Compound & Symmetry & Functional & Remark & Mixing enthalpy with respect to P21/m AsSeBr and P21/m AsSBr [meV per atom] \\
\hline
As4SeS3Br4 & Cm & rVV10 & doubtful: the cell and its end members may not have kept one structure & 1.061 \\